Computed values

[DFT-LDA] IrAgO3 (space group Fd-3m): density of states within about 0.4 eV of the Fermi level = 0.680 states/eV per atom
[DFT (PBEsol)] gamma-SnF2 (space group P41212), +1.5% uniaxial strain along [001]: mean transverse strain = -0.351 %